Compound & Symmetry & Case & Functional & Remark & Result \\
\hline
gas-phase dissociative ionization e⁻ + SiH(OMe)3 → Si(OMe)3 + H⁺ + 2 e⁻ & - & - & B2GP-PLYP-D3(BJ)//ωB97X-D3(BJ) & not checked against measurements & minimum energy thermochemically required for the reaction at 0 K 17.62 eV \\
Mo2N & I41/amd, tetragonal & gold diffusing interstitially & r2SCAN & - & q_Bader(Au) at the transition state -0.97 e; m_Au at the TS 0.0 μB; V_rel (saddle point) 26.0 Å³; shortest Au-Mo interatomic distance at the saddle point 2.34 Å; shortest Au-N interatomic distance at the saddle point 2.78 Å \\
Cd + Os system (two neutral atoms in free space) & - & most stable electronic state found, E = 0 for the dissociated atoms & scalar-relativistic ωB97M-V & not checked against measurements & interaction energy at a separation of 0.9 Å 439.9 eV; interaction energy at a separation of 1 Å 273.9 eV \\
free-standing Hf0.5Zr0.5O2 slab (parent phase: monoclinic P21/c, orientation: (110), cation layers: 6) & - & Hf and Zr ordered on alternating planes, unpassivated & HSE06 on r2SCAN+rVV10 geometries & not checked against measurements; the k-mesh can miss a band edge & IP (average of both sides) 6.68 eV; mean of the top- and bottom-surface EAs 1.56 eV; calculated E_gap (counting any surface states) 5.1 eV \\
amorphous silicon oxycarbide with 9% C and no H (modelled as Si42C10O64) & - & reaction Si-C + HF → Si-F + H-C of one molecule with one Si-C bond, mean over 3 typical bonds & PBE0-D3(BJ) on r2SCAN+rVV10 geometries & barely checked against measurements; the glass is a bond-switching model; probably about 0.2 eV too low, to judge by coupled cluster on molecules & transition state energy E_TS (referenced to the free gas and pristine glass) 2.18 eV; E_a (from the molecule's lowest state next to the bond) 2.26 eV \\
bare Cu(111) compared with AlN(0001) terminated on its top Al atoms by NH2 (three sites in four) and NH3 (one site in four) & - & initial uptake of tetrakis(tert-butoxo)hafnium with no inhibitor, partial pressure of the precursor: 10 Pa & transition-state theory on r2SCAN+rVV10 (no better than guessing on published processes) & this method missed its lab check on sticking probabilities; first steps on ideal surfaces, not a film's selectivity; this approach missed its lab check on selectivity & log10 of the ratio of the uptake rate on Cu(111) to that on AlN at 150 °C 11.4; log10 of the ratio of the uptake rate on Cu(111) to that on AlN at 250 °C 10.3 \\
Si-doped (11-24)[1-100] symmetric tilt GB in hcp Ru & - & 0.65 nm² per solute atom & r2SCAN & this method missed its lab check & minimum segregation energy over all sites, relative to a substitutional site in bulk Ru (negative if bound) -1.17 eV \\
Al & Fm-3m, cubic & nitrogen diffusing interstitially & r2SCAN + harmonic transition-state theory & this method missed its lab check on diffusivities & log10 of the diffusion coefficient in m²/s at 100 °C -20.1; log10 of the diffusion coefficient in m²/s at 400 °C -13.8; log10 of the diffusion coefficient in m²/s at 800 °C -10.8; diffusion activation energy Q (from the slope of the Arrhenius plot at 400 °C) 1.06 eV; log₁₀ of the diffusivity prefactor in m²/s at 400 °C -5.8 \\
InGaZnO4 (amorphous, low density, 5.24 g/cm³) & - & In atom (with a share of the trapped electrons; neighbours O at 2.07, 2.12 and 2.23 Å; nearest metal Ga at 2.67 Å; 1.41 Å from the defect) at an O vacancy (charge 0; the missing O was bonded to 1 In, 1 Ga and 1 Zn; nearest metals In at 1.4 Å, Ga at 1.4 Å, Zn at 2.6 Å, Zn at 3.4 Å and Zn at 3.5 Å) & LAK ΔSCF on r2SCAN geometries & not checked against measurements; a learned potential made the glass & In 3d BE shift vs. mean In BE of the defect-free film 0.07 eV \\
β-Si3N4(0001) (NH2: 6.0 nm⁻², NH: 6.0 nm⁻²) & - & band of the antisymmetric Si-N stretch of NH bonded to two Si (mixed with the bend of NH bonded to two Si; one mode per cell) at the reacting site before the step N-H* + MoF6 → N-MoF5* + HF, lateral cell size 1.5 nm² & rev-vdW-DF2 & not checked against measurements; less sure, as it couples to atoms that were held & infrared band strength per cell for out-of-plane polarisation 3.5 km/mol \\
the gas-phase dissociative electron attachment e⁻ + BH(OtBu) → BH⁻ + OtBu & - & - & ωB97M-V//ωB97X-D3(BJ) & not checked against measurements & minimum energy thermochemically required for the reaction at 0 K 4.95 eV \\
C at the Ir(111)/3C-SiC(111) coincidence interface with Si-terminated SiC & - & areal solute density 1/0.77 nm⁻², commensurate 4:3 surface cells, θ = 30°, ε(SiC) = 1.9%, 1.9% & PBEsol & not checked against measurements; an idealized interface, with no sites tried inside the SiC & min E_seg vs. interstitial solute in bulk Ir (E_seg < 0: segregation favored) -0.61 eV \\
an isolated pair of neutral H and Ne atoms & - & lowest electronic state found, the interaction energy over the bare nuclei's repulsion & scalar-relativistic r2SCAN & not checked against measurements & V(r)/[Z₁Z₂e²/(4πε₀r)] at a separation of 0.25 Å 0.292; V(r)/[Z₁Z₂e²/(4πε₀r)] at a separation of 0.3 Å 0.228; V(r)/[Z₁Z₂e²/(4πε₀r)] at a separation of 0.35 Å 0.178; V(r)/[Z₁Z₂e²/(4πε₀r)] at a separation of 0.4 Å 0.139; V(r)/[Z₁Z₂e²/(4πε₀r)] at a separation of 0.45 Å 0.110; V(r)/[Z₁Z₂e²/(4πε₀r)] at a separation of 0.5 Å 0.0873 \\
amorphous mixed oxide of indium, gallium and zinc in the atomic proportions 1:3:6 & - & O atom (bonded to 1 Ga and 2 Zn; 3.85 Å from the defect) at an O vacancy (charge +2; the missing O was bonded to 1 In and 3 Zn; nearest metals Zn at 2.2 Å, In at 2.4 Å, Zn at 2.8 Å, Ga at 3.0 Å and Zn at 3.0 Å) & HSE06 on r2SCAN geometries & such values missed their lab check; a learned potential made the glass & ¹⁷O quadrupolar coupling constant C_Q 5.47 MHz \\
α-cristobalite SiO2(101) surface with 4.9 single silanol groups per nm² & - & C atom (in C10H25HfN2O; bonded to 3 H and N; C-N 1.45 Å) of the adsorbed product of the step O-Hf(NEtMe)3* + tBuOH → O-Hf(NEtMe)2(OtBu)* + HNEtMe (earlier: Hf(NEtMe)4 binds at O-H and loses NEtMe as HNEtMe), at a coverage of 0.61/nm² & PBEsol ΔSCF on r2SCAN+rVV10 geometries & not checked against measurements; the product may have lower forms & ΔBE(C 1s) relative to C bonded to 3 H and 1 N in Hf(NEtMe)4(g) 0.18 eV \\
gaseous chlorine monofluoride (ClF) & - & F atom (bonded to Cl), free molecule & r2SCAN on r2SCAN+rVV10 geometries & - & ground-state q_Bader(F) -0.40 e; Bader charge of F with the core hole (hole charge included) 0.18 e \\